adsorption of CF2 on fluorinated anatase TiO2(101) bearing 5.2 terminal and 5.2 bridging F per nm², coverage 0.86 per nm², reacted: CF3 (with F from the surface, on Ti) by HSE06-D3//r2SCAN+rVV10 (remark: not checked against measurements; other products may be lower) => energy change on reactive adsorption of the gas-phase molecule (negative if exothermic) -0.68 eV
bare molybdenum(110), Mo(CO)6 adsorbed on a full inhibitor layer of benzotriazole (bound by benzotriazole → C6H5N3*; 2.0 per nm²), less one molecule per cell,, 1.54 nm² cell, gas at 10 Pa by transition-state theory on optB88-vdW//r2SCAN+rVV10 (remark: not checked against measurements; the adsorbed molecule has taken so much charge that it has all but reacted; with estimated vibrations) => log10 of the equilibrium fractional coverage by the intact molecule at 250 °C, ignoring reactions 0.0
amorphous indium-zinc oxide (1:2 In:Zn), Zn atom (bonded to 4 O at 1.99 to 2.04 Å), defect-free, quenched sample 1 by HSE06 on r2SCAN geometries (remark: such values missed their lab check; a learned potential made the glass) => ⁶⁷Zn quadrupolar coupling constant C_Q -17.8 MHz
gas-phase reaction WO2Br2 → WO2Br + Br by a collision-limit estimate on ωB97M-V//PBE0-D3(BJ) with Lindemann falloff (remark: not checked against measurements) => decadic logarithm of the maximum rate coefficient in s⁻¹ at 300 °C in 100 Pa of N2 -17.2
Ga + Zr system (two neutral atoms in free space), lowest electronic state found, relative to the separate atoms by scalar-relativistic MP2 (remark: not checked against measurements) => energy relative to the separated atoms at R = 0.4 Å 3727.6 eV, energy relative to the separated atoms at R = 0.45 Å 2656.0 eV, energy relative to the separated atoms at R = 0.5 Å 1955.5 eV, energy relative to the separated atoms at R = 0.6 Å 1069.7 eV, energy relative to the separated atoms at R = 0.7 Å 589.7 eV, energy relative to the separated atoms at R = 0.8 Å 347.5 eV
the gas-phase ion-pair formation e⁻ + ZrFCl3 → ZrCl3⁺ + F⁻ + e⁻ by CCSD(T)//ωB97X-D3(BJ) (remark: not checked against measurements) => minimum energy thermochemically required for the reaction at 0 K 11.06 eV
pre-reaction complex of the gas-phase protolysis TiI4 + CH3OH → Ti(CH3O)I3 + HI, singlet by PBE0-D3(BJ)//ωB97X-D3(BJ) (remark: not checked against measurements) => H(298 K) − ΣH(free reactants, 298 K) -40.9 kJ mol⁻¹
gas-phase reaction P(vinyl)3 → PH(vinyl)2 + C2H2 by transition-state theory on ωB97M-V//PBE0-D3(BJ) (remark: not checked against measurements) => decadic logarithm of k∞ in s⁻¹ at a temperature of 200 °C -19.6, decadic logarithm of k∞ in s⁻¹ at a temperature of 300 °C -13.8, decadic logarithm of k∞ in s⁻¹ at a temperature of 400 °C -9.8
Si(111) with a full layer of H, one on each top Si atom, etch step (*Si)SiBr3 → *SiBr + SiBr2(g) (SiBr2 leaving), 1.15 nm² cell by rev-vdW-DF2//r2SCAN+rVV10 (remark: r2SCAN+rVV10 missed its lab check on desorption) => reaction energy to the separated products 1.51 eV, E_des of the gaseous product 0.33 eV
monoclinic HfO2 [P21/c, no. 14], Te substituting for O, on the O site with 4 Hf neighbours at a mean 2.20 Å, net spin 1 μB at charge +5 and 0 μB at charge +4, in a metastable form at charge +4 by r²SCAN (remark: it has rearranged away from the named sites; one charge is never the lowest (negative U); an unsure charge correction; the host also self-traps holes; such barriers missed their lab check, and real ones can be far lower) => classical activation energy for hole capture at charge +4, from the CC diagram 0.02 eV, non-radiative hole-capture barrier by Marcus theory, starting from charge state +4 0.02 eV
InGaZnO4 [P2/m], Fe on Ga's site, Ga and Zn ordered in rows, charge 0, spin 5/2, about Cs symmetry by r2SCAN on HSE06 geometries => total spin population on the Fe atoms 4.13 electrons, total spin population on the Ga atoms 0.02 electrons, total spin population on the In atoms 0.01 electrons, total spin population on the O atoms 0.81 electrons, total spin population on the Zn atoms 0.04 electrons
TiCl4 on GaAs(110) with OH on all top Ga sites and H on all top As sites, one per site, coverage 0.74 per nm², reacted: split into TiOCl3 (with O from the surface, unbound) and Cl (on Ga), 1 Ti-Cl bond opened by RPBE-D3//r2SCAN+rVV10 (remark: not checked against measurements; the surface is metastable, as it has a lower form; other products may be lower) => energy change on reactive adsorption of the gas-phase molecule (negative if exothermic) -1.81 eV
ligand-exchange pathway from WOF4 + Si2H6 to WH(O)F3 + SiH3SiH2F in the gas phase by transition-state theory with Eckart tunneling on ωB97M-V//ωB97X-D3(BJ) (ωB97X-V for some structures) (remark: not checked against measurements) => log₁₀[k∞(100 °C)/(cm³ molec⁻¹ s⁻¹)] -25.2, log₁₀[k∞(200 °C)/(cm³ molec⁻¹ s⁻¹)] -22.8, log₁₀[k∞(300 °C)/(cm³ molec⁻¹ s⁻¹)] -21.3, log₁₀[k∞(400 °C)/(cm³ molec⁻¹ s⁻¹)] -20.2
gaseous TeMe(CF3), name: methyl(trifluoromethyl)tellurium by ωB97X-D3(BJ) => Te Hirshfeld charge 0.12 e, methyl ligand Hirshfeld charge q(Me) 0.00 e, Hirshfeld charge of the trifluoromethyl group -0.12 e
gas-phase ion-pair formation e⁻ + SiF(OMe)3 → Si(OMe)3⁺ + F⁻ + e⁻ by B2GP-PLYP-D3(BJ)//ωB97X-D3(BJ) (remark: not checked against measurements) => minimum energy thermochemically required for the reaction at 0 K 9.63 eV
dissociative electron ionisation of an isolated OsO2F2 molecule giving neutral OsOF2, O⁺ and 2 outgoing electrons by r2SCAN-D4//ωB97X-D3(BJ) (remark: not checked against measurements) => minimum energy thermochemically required for the reaction at 0 K 18.87 eV